formula	system	method	remark	result
hydrolysis of the Si–O bond in the SiO2 cluster model SiF3-OSi(OH)3 by H2O in aqueous solution	no further explicit waters, etchant at 1 mol/L, associative path	r2SCAN-D4/SMD//B3LYP-D4	this method missed its lab check	Gibbs energy barrier at 25 °C (largest rise from the reactants or any minimum reached first) 107.3 kJ/mol; log10 of the Eyring rate per bond in s⁻¹ (25 °C, in pure water) -6.0
the aqueous cleavage of the Si-O bond of Si(OH)3-OB(OH)3⁻ (a cluster model of borosilicate glass) by H3PO4 with H3O⁺	3 further explicit waters, etchant at 1 mol/L, its parts already together, a second alternative to the lowest path found, associative path	PBE0-D3(BJ)/SMD//B3LYP-D4	this method missed its lab check	Gibbs energy barrier at 25 °C (largest rise from the reactants or any minimum reached first) 58.6 kJ/mol